Calculated properties

At the B2GP-PLYP-D3(BJ)//ωB97X-D3(BJ) level, the DEA reaction of an isolated Li(O$_{2}$CH) molecule yielding Li⁻ and neutral O$_{2}$CH (remark: not checked against measurements) shows a minimum energy thermochemically required for the reaction at 0 K of 5.00 eV.
At the r2SCAN-D4//ωB97X-D3(BJ) level, gas-phase formation of a rearranged SiH$_{3}$O⁺ ion via e⁻ + ZrCl$_{3}$(OSiH$_{3}$) → ZrCl$_{3}$ + SiH$_{3}$O⁺ + 2e⁻ (remark: not checked against measurements) shows a minimum energy thermochemically required for the reaction at 0 K of 11.93 eV.
At the ωB97M-V//ωB97X-D3(BJ) level, the gas-phase EI fragmentation pathway TaCl$_{4}$Br + e⁻ → TaCl$_{4}$ + Br⁺ + 2e⁻ (remark: not checked against measurements) shows a minimum energy thermochemically required for the reaction at 0 K of 14.45 eV.
According to r2SCAN-D4//ωB97X-D3(BJ), the gas-phase DEA reaction MoOI$_{2}$ + e⁻ → MoI$_{2}$⁻ + O (remark: not checked against measurements) has a minimum energy thermochemically required for the reaction at 0 K of 3.90 eV.
According to ωB97M-V//ωB97X-D3(BJ), the gas-phase ion-pair formation e⁻ + PtMe3 → PtMe2⁺ + CH3⁻ + e⁻ (remark: not checked against measurements) has a minimum energy thermochemically required for the reaction at 0 K of 9.54 eV.
At the ωB97M-V//ωB97X-D3(BJ) level, the gas-phase dissociative electron attachment e⁻ + AsHPh → AsH + Ph⁻ (remark: not checked against measurements) shows a minimum energy thermochemically required for the reaction at 0 K of 1.98 eV.
At the ωB97M-V//ωB97X-D3(BJ) level, the gas-phase DEA reaction YCl$_{2}$(NCO) + e⁻ → YCl(NCO)⁻ + Cl (remark: not checked against measurements) shows a minimum energy thermochemically required for the reaction at 0 K of 3.75 eV.
According to PBE0-D3(BJ)//ωB97X-D3(BJ), the gas-phase dissociative ionization e⁻ + FeH(CO)3 → FeH(CO)2 + CO⁺ + 2 e⁻ (remark: not checked against measurements; a ground state's spin is unsure) has a minimum energy thermochemically required for the reaction at 0 K of 15.60 eV.